First-principles data

## In4GaP3As2 in Imm2, +1% biaxial strain in the (001) plane
LDA results
remark: doubtful: the gap is so narrow that the bands may be crossed or inverted
calculated electronic band gap: 0.12 eV

## TiNbCo6 in Fm-3m, No. 225
PET-OMat-S (machine-learned potential) results
atomic volume: 11.8 Å^3/atom

## Ge2SeTe in P2_1/m, No. 11
GW (G₀W₀@PBE) results
remark: doubtful: the k-points may have missed a band edge, or a crossing of bands
calculated minimum direct band gap: 0.446 eV

## HfNbF6 in Fm-3m
r2SCAN results
remark: doubtful
average nearest-neighbour interatomic distance: 2.026 Å
mean Hf-site bond distance (CN = 6): 2.011 Å

## strontium astatide (SrAt2) in P-3m1, No. 164
r2SCAN+D3(BJ) results
electron effective mass m*: 0.23 mₑ

## KAuCdS2 in P2/c, No. 13, uniaxial [100] strain of +1%
PBEsol results
calculated minimum direct band gap: 2.366 eV

## CaOF in C2/m, No. 12, +3.6% (001) biaxial strain
HSE06 results
remark: doubtful: two programs disagree under PBEsol
hole conductivity effective mass (directional harmonic mean): 6.483 mₑ
E(ε) − E(0): 13.95 meV per atom

## AgPbOBr in P4/nmm, No. 129, 1 GPa
r2SCAN+rVV10 results
volume change: -4.688 %

## LiHfCoGe in F-43m, No. 216, fixed LiHfIrGe cell
PBEsol results
VRH shear modulus G: 55.13 GPa
Hill-averaged Young's modulus: 135.5 GPa
C11: 141.7 GPa
C12: 54.03 GPa
C44: 64.26 GPa

## zinc-blende SiGe, uniaxial [001] strain of -3.6%
PBEsol0 results
calculated electronic band gap: 1.11 eV
expt.: Si0.5Ge0.5 (alloy, amorphous): optical gap 1.43 eV (film, hydrogenated a-Si,Ge:H, about 50 at.% Ge, magnetron sputtered, Tauc plot)

## Nb2TaC2 in C2/c, No. 15
HSE06 results
lowest zone-center optical phonon frequency (negative if imaginary): 147.7 cm^-1

## V2Co in I4/mcm, No. 140
HSE06 results
incompressibility: 236 GPa

## MgTiNi4 in F-43m, on the lattice of MgZrNi4
r2SCAN results
incompressibility: 131 GPa

## Ta3NbW2C3 in P3m1, P3m1 order with 12% unlike pairs
r2SCAN results
ρ_calc: 14.34 g/cc
average nearest-neighbour interatomic distance: 2.162 Å
cell parameter a: 3.098 Å
unit-cell edge length c: 28.96 Å

## Ta4FeP in P4/mcc, -1.2% biaxial strain in the (001) plane
r2SCAN results
reflectance (589 nm): 53.62 %
real part of the complex refractive index at 589 nm: 4.223
k at 589 nm: 3.024
real part of the complex refractive index at 193 nm: 1.901
k at 193 nm: 2.345

## Ba2ZrSnO6 in P4/mmm
PBEsol results
ρ_calc: 6.747 g/cc
average nearest-neighbour interatomic distance: 2.241 Å
cell parameter a: 5.854 Å
unit-cell edge length c: 4.170 Å
first-shell ⟨d⟩ at the Ba site: 2.929 Å

## YCr2Si2 in I4/mmm, No. 139, +2% (001) biaxial strain
HSE06 results
density of states within about 0.2 eV of the Fermi energy: 0.289 states/eV per atom
largest single-site spin moment (m_max): 3.351 μB

## IrCoPbO6 in P-31m, No. 162
mBEEF results
remark: doubtful: it includes the strain energy of another functional's geometry
enthalpy of formation: -0.95 eV/atom

## Mg2PbHg4Se7 in R3m, No. 160, 2 GPa
HSE06 results
cell parameter a: 4.289 Å
unit-cell edge length c: 75.69 Å
ρ_calc: 6.657 g/cc
average nearest-neighbour interatomic distance: 2.621 Å
d_min(Pb–first shell): 2.856 Å
longest Pb–neighbour distance in the first coordination sphere: 3.084 Å

## rock-salt RbF in Fm-3m
GW (G₀W₀@PBE) results
calculated minimum direct band gap: 9.190 eV
expt.: band gap 10.4 eV

## Rh3Co13 in Cmm2, No. 35, +2% (010) biaxial strain
SevenNet-0 (machine-learned potential) results
atomic volume: 11.6 Å^3/atom

## Mg3ZnPb2S4Se2 in P1, No. 1, +0.75% (001) biaxial strain
r2SCAN results
hole conductivity effective mass (directional harmonic mean): 1.376 mₑ
E(ε) − E(0): 0.449 meV per atom
average in-plane normal stress (+ tensile, − compressive): 0.397 GPa

## HfNbS3Te in P3m1, No. 156
RPA@r2SCAN results
enthalpy of formation: -1.20 eV/atom

## ScCoC in P4_2/mmc, No. 131, spins antiparallel between neighbouring (100) planes
WC results
remark: doubtful
largest single-site spin moment (m_max): 0.607 μB